[r2SCAN+rVV10] Ba3Se4I2 in C2/c: square root of the per-axis mean-square displacement (MSD) of Ba at 0 K = 0.043 Å, square root of the per-axis mean-square displacement (MSD) of Se at 0 K = 0.048 Å, square root of the per-axis mean-square displacement (MSD) of I at 0 K = 0.050 Å